NaAg₂Tl₃S₆ (space group C2/m)
functional: DFT (PBEsol)
longitudinal wave velocity of the polycrystalline aggregate: 3.564 km s⁻¹
transverse wave speed cT in a polycrystalline solid: 1.846 km s⁻¹
Debye temperature from elastic constants: 224.8 K

IrPtSi (space group F-43m)
functional: PET-OMAD-S (machine-learned potential)
longitudinal wave velocity of the polycrystalline aggregate: 4.804 km s⁻¹
transverse wave speed cT in a polycrystalline solid: 2.369 km s⁻¹
Debye temperature from elastic constants: 323.0 K

GaAl₂In₃P₃Sb₃ (space group Pmm2)
functional: DFT (PBEsol)
longitudinal wave velocity of the polycrystalline aggregate: 4.534 km s⁻¹
transverse wave speed cT in a polycrystalline solid: 2.500 km s⁻¹
Debye temperature from elastic constants: 277.1 K

Ca3Ni4In4 (space group I-43m)
functional: PET-OMat-S (machine-learned potential)
longitudinal wave velocity of the polycrystalline aggregate: 4.083 km s⁻¹
transverse wave speed cT in a polycrystalline solid: 1.968 km s⁻¹
Debye temperature from elastic constants: 236.4 K

TiRuIrAl (space group F-43m)
functional: MACE-MPA-0 (machine-learned potential)
longitudinal wave velocity of the polycrystalline aggregate: 6.173 km s⁻¹
transverse wave speed cT in a polycrystalline solid: 3.300 km s⁻¹
Debye temperature from elastic constants: 452.7 K

ordered Cs₀.₅Rb₁.₅PdH₂ (space group Amm2)
functional: DFT (PBEsol)
longitudinal wave velocity of the polycrystalline aggregate: 2.445 km s⁻¹
transverse wave speed cT in a polycrystalline solid: 1.306 km s⁻¹
Debye temperature from elastic constants: 151.4 K

NaLi₂Rh₃S₆ (space group R-3)
functional: SOGGA
longitudinal wave velocity of the polycrystalline aggregate: 5.239 km s⁻¹
transverse wave speed cT in a polycrystalline solid: 2.881 km s⁻¹
Debye temperature from elastic constants: 379.3 K

ordered Sn₀.₂Ge₀.₄Si₀.₄ (space group P1)
functional: PET-OMat-S (machine-learned potential)
longitudinal wave velocity of the polycrystalline aggregate: 5.141 km s⁻¹
transverse wave speed cT in a polycrystalline solid: 3.067 km s⁻¹
Debye temperature from elastic constants: 347.8 K